Computed values

- F2 O2 Sr2 (C2/m, monoclinic): r2SCAN meta-GGA crystal density 4.12 g/cm^3, energy above the convex hull of competing phases 73 meV per atom, cohesive energy per atom 4.93 eV atom⁻¹
- Al2 Ge1 Np1 (P4/mmm, tetragonal): r2SCAN meta-GGA crystal density 7.84 g/cm^3, energy above the convex hull of competing phases 15 meV per atom, cohesive energy per atom 4.23 eV atom⁻¹, Fermi-level density of states 0.48 per eV per atom
- Pd8Pt7SnF48 (R-3): r²SCAN0 crystal density 6.38 g/cm^3, energy above the convex hull of competing phases 0 meV per atom
- GeS (Cmcm): r²SCAN+D4 crystal density 3.59 g/cm^3, energy above the convex hull of competing phases 27 meV per atom [experiment: GeS (amorphous): density = 3.31 g/cm³ (red-brown form, specific gravity)]